| Crystal | Space group | System | Functional | Remark | Result |
|---|---|---|---|---|---|
| β-Si3N4(0001) with 6.0 NH2 and 6.0 NH per nm² | - | reaction N-Si(SiCl3)(NH2)2* + NH3 → N-Si(NH2)3* + SiHCl3 (co-reactant's ligand exchange; following N-H* + Si2Cl6 → N-Si(SiCl3)Cl2* + HCl and then N-Si(SiCl3)Cl2* + NH3 → N-Si(SiCl3)Cl(NH2)* + HCl and then N-Si(SiCl3)Cl(NH2)* + NH3 → N-Si(SiCl3)(NH2)2* + HCl; the grafted Si is bonded to one NH of the surface; SiCl3 = trichlorosilyl), 1.50 nm² cell | HSE06-D3(BJ)//r2SCAN+rVV10 | r2SCAN+rVV10 missed its lab check on barriers | activation barrier (from the adsorbed state) 0.69 eV; transition-state energy (relative to the separated reactants) 0.26 eV; reverse barrier (from the adsorbed products) 1.13 eV; overall barrier (largest rise from any state to a later one, desorption included) 0.72 eV |
| am-Al2O3 with a surface OH concentration of 7.2 per nm² | - | surface O atom (bonded to 2 Al; accepting an H bond from N; 2.4 Å below the adsorbate-free surface's top heavy atom) beside reacted Mo(NtBu)2(NMe2)2 (turned into C12H31MoN4 (with H from the slab, on O)), coverage 0.45 per nm² | PBEsol ΔSCF on r2SCAN+rVV10 geometries | its lab check passed, but had no case like this; one small patch, and a learned potential made the glass; the surface is metastable, as it has a lower form; other products may be lower | core-level O 1s binding energy (from the vacuum level of the adsorbate-free surface, calibrated to one measured line) 535.44 eV; core-level O 1s binding-energy shift (relative to the substrate's own line) -0.60 eV |
| reaction NiCp2(g) + 5/16 (CH3)3CNH2(g) → Ni(s) + 35/16 CpH(g) + 5/16 HCN(g) | - | - | optB88-vdW//rev-vdW-DF2 | this method missed its lab check, putting depositions too far uphill | electronic reaction energy 0.36 eV; reaction free energy with each gas at 1 bar (200 °C) -0.62 eV; reaction free energy with each gas at 1 bar (300 °C) -0.80 eV; reaction free energy with each gas at 1 bar (400 °C) -0.98 eV |
| Si-I | - | substitutional S impurity next to a substitutional As impurity, charge 0, Cs but nearly C3v symmetry | PBEsol at r2SCAN's lattice | - | mean distance from S to 3 Si neighbours (for the defect's S, 64-site cell, one k-point) 2.296 Å |
| single Nb atom on freestanding pristine monolayer 1T-HfSe2 | - | - | rev-vdW-DF2 on r2SCAN+rVV10 geometries | not checked against measurements; may not be converged | barrier to pass through the sheet from where it lands 1.66 eV |
| CH3NHCCH adsorbed on Al/Cu-terminated θ-CuAl2(101) | - | - | detailed balance with unit sticking on optB88-vdW//rev-vdW-DF2 | the same calculation in rev-vdW-DF2 missed its lab check on binding energies | log10 of the desorption rate constant in s⁻¹ (200 °C) -9.1; log10 of the desorption rate constant in s⁻¹ (300 °C) -4.3; log10 of the desorption rate constant in s⁻¹ (400 °C) -1.0 |
| dissociation of adsorbed HCOOH into adsorbed HCOO and H on N(CH3)2-precovered Mo(110) (4.5 N(CH3)2 per nm²) | - | 1.12 nm² cell | harmonic transition-state theory on r2SCAN+rVV10//rev-vdW-DF2 | the same calculation in rev-vdW-DF2 missed its lab check on clean surfaces' barriers; the layer rearranges into a higher form than its reference, and a lower one may exist; an adsorbed state may be short-lived; the barrier may be too high, as the path starts above the reactants' lowest state | log10 of the backward rate constant in s⁻¹ (300 °C, per site at unit coverages) -2.6 |
| ZrF4 in amorphous form | - | reaction Zr(hfac)4* → Zr vacancy + Zr(hfac)4(g) at a top Zr atom (originally bonded to 6 F), 1.39 nm² cell | r2SCAN+rVV10 | not checked against measurements; a state may be metastable; crowded by its periodic images; one site of one small amorphous model | desorption energy of the etch product 1.81 eV |
| amorphous In-Ga-Zn oxide (In:Ga:Zn = 2:1:3) | - | Ga atom (bonded to 4 O; 2.76 Å from the defect) at interstitial H (charge +1; as a hydroxyl; nearest metals Zn at 2.6 Å, Ga at 2.8 Å, In at 2.8 Å, In at 2.8 Å and Ga at 2.9 Å) | HSE06 on r2SCAN geometries | such values missed their lab check; a learned potential made the glass; includes a lasting rearrangement of the glass | quadrupole coupling C_Q of ⁷¹Ga -13.4 MHz |
| clean Cu(111) | - | one impact of a neutral 25 eV Ar atom, incident along the normal, on a line that passes 1.39 Å from Cu at the top and 1.43 Å from Cu at the top, slab at 0 K, depths below the host's highest atom, negative above it | r2SCAN molecular dynamics | one trajectory, not a mean | kinetic energy of the slab (at 528 fs) 3.42 eV |
| an O vacancy near the interface of HfO2 on GaN(0001) | - | 0.8 Å into the amorphous HfO2 from interface 1, the Ga face, (0001), of GaN against HfO2 | HSE06 | one site in one model; shallow levels aren't counted; includes a wider rearrangement of the stack; a lower structure may be missing | stable charge with the Fermi level at the VBM of GaN 2 e; stable charge with the Fermi level at the CBM of GaN 0.00 e |
| cubic CoTi | Pm-3m | interstitial C, most stable site, C next to 2 Co and 4 Ti | r2SCAN | run without spin, though r2SCAN and PBEsol would make the crystal ferromagnetic; rough, from a coarse k-mesh | relaxation volume 10.3 Å³ |
| initially clean, siloxane-terminated α-quartz SiO2(0001) with 3.5 O/nm² replaced by F (2 F per O) | - | 1.44 nm² cell | r2SCAN+rVV10 | a rebuilt layer, which a real surface needn't reach | shift of the vacuum level from the unmodified surface (against the potential deep in the slab) 0.49 eV |
| cluster of 3 Bi atoms on adsorbate-free Ge(100) in the p(2×2) buckled-dimer reconstruction | - | lowest flat-lying form | r2SCAN+rVV10 | may include a change of the surface itself | shortest Bi-Bi distance within the cluster 2.99 Å; shortest distance to a surface Ge atom 2.74 Å; net Bader charge on the cluster 0.23 e; net Hirshfeld spin moment on the cluster 0.0 μB; adhesion energy against the free cluster frozen in this shape (positive if bound) 4.08 eV |
| cubic Mo3Si | Pm-3n | interstitial S, under 1 bar of S2, if no compound forms | RPBE on rescaled r2SCAN geometries | not checked against measurements | log10 of the solubility in S atoms per host atom (100 °C) -71.7; log10 of the solubility in S atoms per host atom (400 °C) -41.7; log10 of the solubility in S atoms per host atom (800 °C) -27.7 |
| parallel bilayer of GeI2 sliding from AbC AbC to AbC BcA stacking | - | sites lettered from the bottom, anions in capitals | rev-vdW-DF2 | not checked against measurements | lattice constant (fixed at the lone layer's) 4.231 Å |